1. SrZnGaP2 [R-3m]: r²SCAN average volume per atom 21.5 Å³/atom
2. Sc4S5 [I4/m]: r²SCAN D_calc 3.24 g/cm³, signed distance to the hull of all other phases (positive above) 11 meV per atom, atomisation energy per atom 5.63 eV atom⁻¹, density of states at the Fermi level 0.38 per eV per atom
3. MgNb2O4 [Pm]: r²SCAN average volume per atom 11.2 Å³/atom
4. Ba3Zn2As2O2 [C2/m]: r²SCAN magnetic moment per atom 0.00 μB per atom
5. Ra2CaCl6 [P-62m]: HSE calculated VBM–CBM gap 5.44 eV
6. vacancy-ordered double perovskite Cs2PdBr6: HSE calculated smallest valence-to-conduction band separation at the same k-point 1.53 eV
7. MgAl3 [Pm-3m]: r²SCAN D_calc 2.53 g/cm³, signed distance to the hull of all other phases (positive above) 18 meV per atom, atomisation energy per atom 3.11 eV atom⁻¹, density of states at the Fermi level 0.33 per eV per atom
8. KSb(PO4)2 [R-3], temperature: 300: Boltzmann equation in r2SCAN r2SCAN BTE lattice thermal conductivity at room temperature, averaged over x, y and z 2.22 W m-1 K-1, lowest directional κL at room temperature (r2SCAN) 0.94 W m-1 K-1, ratio of the largest to the smallest principal lattice thermal conductivity at room temperature calculated with r2SCAN 3.0, mean phonon Γ/ω (r2SCAN, 300 K) 3.5 %, r2SCAN BTE coherent share of κ_lat at room temperature 11 %
9. GeSiO4 [I-4]: HSE magnetic moment per atom 0.00 μB per atom
10. LuI3 [R-3]: HSE06+D3 calculated VBM–CBM gap 3.66 eV; vs measured: band gap = 4.2 eV
11. TiCoB [P-62m]: r²SCAN E_f -0.68 eV atom⁻¹
12. Mg2SnO4 [Cmmm]: r²SCAN m*_DOS,e 0.36 m₀, minimum directional electron effective mass 0.32 m₀, m*e along the heaviest axis 0.40 m₀, vertical energy gap from the conduction band edge to the next band up 3.57 eV, density of states effective mass of holes mdh 6.23 m₀, mh* along the lightest direction 1.07 m₀
13. NbSe2Br2 [C2/m]: r2SCAN+D4 E_f -0.91 eV atom⁻¹
14. GeNb2Te4 [P2_1/c]: r2SCAN+rVV10 magnetic moment per atom 0.00 μB per atom
15. Zr3FeAl3Ge2 [P-62m]: r²SCAN average volume per atom 17.0 Å³/atom
16. Zr2CuSb3 [P-4m2]: a learned potential, quasi-harmonic to first order, on a structure that the potential relaxed and DFT didn't MLIP-predicted CLTE at room temperature, averaged over the three axes 10.8 ppm/°C, linear thermal expansivity α averaged over 300–1000 K with a machine-learned force field 11.1 ppm/°C, MLIP-predicted mode-averaged Gruneisen parameter at room temperature 1.81, thermal pressure coefficient at room temperature from a machine-learning potential 3.32 MPa/K, linear thermal expansion coefficient along the a axis at room temperature from a machine-learning potential 13.2 ppm/°C, linear thermal expansivity parallel to b at room temperature (machine-learned force field) 13.2 ppm/°C